Computed values

When C at the Si position complexed with Ge at the Si position (C_Si–Ge_Si) in low quartz (SiO₂) (charge +1, spin 1/2, about C1 symmetry, nucleus: O with 1 Si at 1.66 Å, with the most spin) is calculated with r2SCAN on HSE06 geometries (remark: in a test radical the isotropic part was over 25% off the all-electron value), the isotropic ¹⁷O hyperfine constant A_iso is -92.6 MHz and the axial component of the ¹⁷O hyperfine tensor, (A∥ − A_iso)/2 is -132 MHz.

When the etch step (*Ge)SiF3 + HF(g) → *GeH + SiF4(g) (HF breaking the last Si-Ge back bond; once the site has reacted with 2 F2; Ge in place of two of the site's Si neighbours) on Si(100) 2×1 with both atoms of every dimer bearing one F (cell area 1.18 nm²) is calculated with rev-vdW-DF2//r2SCAN+rVV10 (remark: not checked against measurements; other bonds change too), the ΔE (separated reactants → separated products) is -1.18 eV, the energy of the adsorbed products relative to the separated reactants, before desorption is -1.49 eV and the energy of the desorbed gaseous product relative to its adsorbed state is 0.30 eV.

When an O atom (neighbours Ga at 1.82 Å (which has 4 O), Zn at 1.91 Å (4 O), In at 2.27 Å (6 O); 1.47 Å from the defect) at an O vacancy (charge +2; the missing O was bonded to 1 In and 2 Ga; nearest metals Ga at 1.9 Å, Ga at 2.2 Å, In at 2.3 Å, Zn at 2.8 Å and Zn at 2.9 Å) in InGaZnO₄ with an amorphous structure (1 eV broadening, energies calibrated against the measured ZnO peak) is calculated with LAK with a full core hole on r2SCAN geometries (remark: not checked against measurements; a learned potential made the glass), the oxygen K-edge photoabsorption cross section at peak 1 of 3 is 0.96 Mb, the maximum cross-section σ_max of O K-edge absorption peak 2 of 3 is 0.77 Mb and the O K-edge XANES intensity at the top of peak 3 of 3 (as a cross section) is 0.49 Mb.

When MoCl5 adsorbed on a full inhibitor layer of pinacolborane (bound by HBpin → BC6H12O2* + ½ H2; 2.6 per nm²), less one molecule per cell, on bare Mo(110) slab (supercell area of 1.54 nm²) is calculated with transition-state theory on rev-vdW-DF2//r2SCAN+rVV10 (remark: not checked against measurements; with estimated vibrations), the Arrhenius activation energy of molecular desorption at 400 °C is 6.15 eV, the log10[k_des,mol (s⁻¹)] at 250 °C is -41.3, the log10[k_des,mol (s⁻¹)] at 400 °C is -28.0 and the log10[k_des,mol (s⁻¹)] at 550 °C is -19.6.

We ran rev-vdW-DF2//r2SCAN+rVV10 on HfCl₄ adsorbed on AlN(0001), F-terminated at θ = 3/4 with respect to top Al (intact molecule, surface coverage 1.00 nm^-2) (remark: not checked against measurements; the slab has an unscreened polarization field; a bond of the surface opens) and found that its adsorption energy (negative if bound) is -2.80 eV.

We ran r2SCAN+rVV10 on the reaction O-H* + Mo(NtBu)2(NMe2)2 → O-Mo(NtBu)2(NMe2)* + HNMe2 (Mo(NtBu)2(NMe2)2 = bis(tert-butylimido)bis(dimethylamido)molybdenum) at a full inhibitor layer of (dimethylamino)trimethylsilane (bound by SiMe3(NMe2) + H* → SiC3H9* + C2H7N; 2.7 per nm²), less one molecule per cell, on amorphous Al2O3 with 7.2 OH per nm² (1.11 nm² cell) (remark: not checked against measurements; a surface atom is drawn up, over an unknown barrier; one patch of a glass that a learned potential made; the slab has a lower form) and found that its reaction energy before product desorption, relative to the separated reactants is -1.12 eV and its reaction energy between isolated reactants and isolated products is -0.74 eV.

We ran DFT-LDA on Ba-substituted polar orthorhombic ZrO₂ with Ba on 3.12% of cation sites and 1.56% of the O sites vacant to compensate it ((001) film, 0% epitaxial strain, one Zr₃₁BaO₆₃ SQS supercell) (remark: not checked against measurements) and found that its one third of the trace of the static dielectric tensor at fixed strain is 24.9, its out-of-plane static dielectric constant at fixed strain is 26.8, its mean optical dielectric constant is 5.47, its static dielectric constant along the long a axis at fixed strain is 21.7, its static relative permittivity εr along the b axis at constant strain is 26.2 and its static dielectric constant parallel to the polarization axis c at constant strain is 26.8.

When an ordered monolayer of the phosphonic acid C6H7O3P (R-PO(OH)2 → RPO3* + H2, R = phenyl) on unmodified ruthenium (0001) (3.17 molecules per square nanometre, with 1 in the computational cell) is calculated with rev-vdW-DF2 (remark: not checked against measurements), the per-molecule reaction energy ΔEr (from the uncoated surface and gaseous reactant, ΔEr < 0 favorable) is -2.12 eV, the SAM formation energy per area vs the unfunctionalized surface and gas-phase precursor (favorable when negative) is -6.7 eV/nm² and the work function of the unfunctionalized surface is 5.35 eV.

When the vapor-phase elimination of atomic I from SbI₃ to give SbI₂ is calculated with r2SCAN-D4//ωB97X-D3(BJ) (remark: not checked against measurements), the BDE at 0 K is 2.03 eV.

We ran transition-state theory on optB88-vdW//r2SCAN+rVV10 on the reaction Si-H* + SiMe3(NMe2) → Si-SiMe3* + HNMe2 (SiMe3(NMe2) = (dimethylamino)trimethylsilane) on hydrogen-terminated 4H-SiC(0001) surface with one H bonded to each topmost Si (surface cell area 0.98 nm², p = 10 Pa) (remark: r2SCAN+rVV10 missed its lab check on sticking probabilities; on the hexagonally stacked one of this polytype's two terraces) and found that its Arrhenius Ea of the reaction from the adsorbed state at 250 °C is 2.83 eV, its log10 of the rate constant from the adsorbed state in s⁻¹ at 250 °C is -17.3, its common logarithm of the rate coefficient for the reverse process (per second) at 250 °C is -6.7 and its base-10 logarithm of the reactive sticking coefficient, 250 °C is -29.3.

When a short-circuited capacitor of tetragonal P4mm KNbO₃(001) with TiC(001) electrodes (16 cation planes thick, ending in NbO2 below and KO above, rock-salt TiC strained to fit the film, abrupt single-domain model, polarized away from the top interface) is calculated with r2SCAN+rVV10 (remark: not checked against measurements; the electrode is strained by up to 8.1%; sensitive to the k-mesh; carriers spilled into the film in r2SCAN+rVV10, so barriers and fields reflect a pinned band edge, not the interface), the through-thickness electric field in the film (positive along P, negative against it) is -2.3 MV/cm.

When anatase TiO2 with 4 Sn for Ti in 8 formula units (one quasi-random cell, stress-free, space group P2221) is calculated with r2SCAN+rVV10 (remark: not checked against measurements), the ECoN(Ti) is 6, the maximum displacement d_max of Ti from its ideal site is 0.10 angstrom and the maximum displacement d_max of O from its ideal site is 0.15 angstrom.